{"compound": "rearranged amorphous Si3N4 with NH2 and NH, then modified by adding 3.4 HCl per nm²", "system": "recoil ejection of SiCl(NH2) from the surface, kick along the outward normal to the group SiCl(NH2) as a whole, which has 2 Si-N bonds to the surface and whose Si lies 1.89 Å below the highest atom, 1.16 nm² cell at 0 K", "method": "DFT (r2SCAN)", "remark": "a learned potential made the glass", "⟨d(Si-N)⟩ to the surface before the kick [angstrom]": 1.71, "Si-N interatomic distance within the group, before the kick [angstrom]": 1.73, "Si-Cl interatomic distance within the group, before the kick [angstrom]": 2.09, "pre-kick mean N-H bond length in the group [angstrom]": 1.02, "sum of Bader charges over the group's atoms prior to recoil [e]": 1.53, "net atomic charge from Bader analysis of the Si atom about to be kicked [e]": 3.03}